SnPbCs2Cl6 (P4/m, tetragonal) was studied in DFT (PBE), where its computed smallest direct gap equals 1.658 eV.
Within DFT (PBE), Ag2KAsO4 (I-42m, tetragonal) is found to have a computed smallest direct gap of 0.963 eV.